When an ordered alloy with selenium at a site fraction x = 1/16 on the silicon sublattice of Si (Fd-3m, No. 227) (Si₁₅Se (F-43m), uncharged cell, pure shear stress on (111) along [11-2], other stresses zero) is calculated with r2SCAN meta-GGA, the strain along the plane normal under 21% shear is 0.9 %, the strain along the plane normal under 24.5% shear is 0.8 %, the strain along the plane normal under 28% shear is 0.6 %, the strain along the plane normal under 31.5% shear is 0.3 %, the strain along the plane normal under 35% shear is -0.1 % and the strain along the plane normal under 36.8% shear is -0.1 %.